Simulation summary

Crystal, System, Method, Remark, Result
reduced-density amorphous InGaZnO4 (ρ = 5.24 g cm⁻³), "O atom (bonded to 1 Ga and 2 Zn at 1.88 to 2.01 Å), sample 2, generated by quenching, no defect introduced", r²SCAN, such values missed their lab check; a learned potential made the glass, ¹⁷O quadrupole coupling constant (C_Q) 3.17 MHz; EFG tensor asymmetry 0.41
a-InGaZnO (In:Ga:Zn = 10:1:1), "O atom (bonded to 4 In; 3.74 Å from the defect) at interstitial H (charge +1; as a hydroxyl; nearest metals In at 2.6 Å, In at 2.6 Å, In at 3.0 Å, In at 3.1 Å and In at 3.2 Å)", LAK on r2SCAN geometries, such values missed their lab check; a learned potential made the glass; includes a lasting rearrangement of the glass, ¹⁷O quadrupole coupling constant (C_Q) 1.08 MHz
amorphous In-Ga oxide (In:Ga = 1:1), "O atom (neighbours Ga at 1.84 Å (which has 4 O), Ga at 1.92 Å (4 O), In at 2.25 Å (6 O); 2.44 Å from the defect) at interstitial H (charge -1; as H on metal; nearest metals Ga at 1.6 Å, Ga at 2.5 Å, Ga at 2.5 Å, In at 2.9 Å and Ga at 3.2 Å)", LAK on r2SCAN geometries, such values missed their lab check; a learned potential made the glass; usually not the lowest form at this charge, ¹⁷O quadrupole coupling constant (C_Q) 3.57 MHz; EFG tensor asymmetry 0.60
a-InGaZnO (In:Ga:Zn = 3:1:2), "O atom (bonded to 1 In, 1 Ga and 1 Zn; to 2 In, 1 Ga and 1 Zn without the defect; 3.43 Å from the defect) at an O vacancy holding one H (charge -1; as H on metal; the missing O was bonded to 3 In; nearest metals In at 1.5 Å, In at 2.2 Å, Ga at 2.5 Å, In at 2.7 Å and In at 3.5 Å)", r²SCAN, "such values missed their lab check; a learned potential made the glass; it may ionize in a larger cell; metals trap two of the electrons, and in HSE06 such forms are almost never as stable as charge +1; includes a lasting rearrangement of the glass", ¹⁷O quadrupole coupling constant (C_Q) 5.35 MHz; EFG tensor asymmetry 0.71
amorphous ternary oxide containing gallium and zinc in a mole ratio of 5 to 1, "O atom (bonded to 3 Ga and 1 Zn; 2.14 Å from the defect) at an O vacancy holding two H (charge 0; as two H on metals; the missing O was bonded to 3 Ga; nearest metals Ga at 1.6 Å, Ga at 2.0 Å, Ga at 2.1 Å, Ga at 3.5 Å and Ga at 3.5 Å)", r²SCAN, such values missed their lab check; a learned potential made the glass, ¹⁷O quadrupole coupling constant (C_Q) 2.19 MHz; EFG tensor asymmetry 0.65
a-InGaZnO (In:Ga:Zn = 4:2:3), "O atom (bonded to 1 Ga and 3 Zn; 2.72 Å from the defect) at an O vacancy holding one H (charge -1; as H on metal; the missing O was bonded to 2 In and 2 Zn; nearest metals In at 2.1 Å, Zn at 2.2 Å, Zn at 2.3 Å, In at 2.4 Å and In at 2.8 Å)", r²SCAN, "such values missed their lab check; a learned potential made the glass; it may ionize in a larger cell; metals trap two of the electrons, and in HSE06 such forms are almost never as stable as charge +1", ¹⁷O quadrupole coupling constant (C_Q) -1.62 MHz; EFG tensor asymmetry 0.74
Ga2O3 (amorphous), "O atom (bonded to 3 Ga; 2.67 Å from the defect) at an O vacancy holding one H (charge -1; as H on metal; the missing O was bonded to 3 Ga; nearest metals Ga at 1.7 Å, Ga at 1.9 Å, Ga at 2.2 Å, Ga at 2.7 Å and Ga at 3.2 Å)", r²SCAN, "such values missed their lab check; a learned potential made the glass; metals trap two of the electrons, and in HSE06 such forms are almost never as stable as charge +1", ¹⁷O quadrupole coupling constant (C_Q) 3.97 MHz; EFG tensor asymmetry 0.47